First-principles data

monoclinic hafnium dioxide (P2_1/c), pair made of silicon on the hafnium site and tungsten on the hafnium site (Si_Hf–W_Hf), total magnetic moment 0 μB for q = +2 and 1 μB for q = +1; HISS (remark: such values missed their lab check); PL FWHM (0 K, electron capture, initial charge +2): 0.58 eV
rutile GeO2 (P42/mnm), Au on Ge's site, net spin 1 μB at charge 0 and 2 μB at charge -1; DD-r²SCAN (remark: such values missed their lab check); luminescence band width at 0 K for capture of a hole by the defect with charge -1: 0.66 eV
cubic gallium(III) phosphide, palladium on the gallium site (Pd_Ga), total magnetic moment 2 μB for q = -1 and 1 μB for q = -2; HSE06 hybrid DFT (remark: the spin is unsure; such values missed their lab check); PL FWHM (0 K, electron capture, initial charge -1): 0.13 eV; luminescence band width at 0 K for capture of a hole by the defect with charge -2: 0.14 eV
m-zirconium oxide, antimony on the zirconium site (Sb_Zr), total magnetic moment 1 μB for q = 0 and 0 μB for q = -1; HSE06 hybrid DFT (remark: one charge is never the lowest (negative U); such values missed their lab check); PL FWHM (0 K, electron capture, initial charge 0): 0.58 eV
β-trisilicon tetranitride, pair made of oxygen on the nitrogen site and a nitrogen vacancy (O_N–V_N), on N bonded to 3 Si at 1.73 Å on average and N bonded to 3 Si at 1.74 Å on average, magnetization 0 μB per cell at charge 0 and 1 μB per cell at charge -1, not the lowest-energy form at charge 0; DD-r²SCAN (remark: such values missed their lab check); PL FWHM (0 K, electron capture, initial charge 0): 0.59 eV; luminescence band width at 0 K for capture of a hole by the defect with charge -1: 0.51 eV
CuAu-I ordered GaInAs2, ruthenium on the gallium site (Ru_Ga), total magnetic moment 0 μB for q = +1 and 1 μB for q = 0; HISS (remark: such values missed their lab check); PL FWHM (0 K, electron capture, initial charge +1): 0.13 eV; luminescence band width at 0 K for capture of a hole by the defect with charge 0: 0.14 eV
α-quartz silicon dioxide (P3_221), pair made of carbon on the silicon site and fluorine on the oxygen site (C_Si–F_O), total magnetic moment 0 μB for q = +1 and 1 μB for q = 0, metastable configuration at q = +1; r2SCAN meta-GGA (remark: it has rearranged away from the named sites; such values missed their lab check); luminescence band width at 0 K for capture of a hole by the defect with charge 0: 0.96 eV